Calculated properties

r2SCAN gives Mn replacing Ni at the Σ11 (113)[1-10] STGB in fluorite-structure NiSi2 (lowest-energy site, one solute atom per 0.72 nm²) a shortest Mn-Si distance from the solute of 2.36 angstrom, a net atomic charge of the Mn solute (Bader) of -0.12 e, a Hirshfeld magnetic moment of the Mn solute of 0.89 μ_B and a Mn solute Voronoi volume of 12.2 Å3.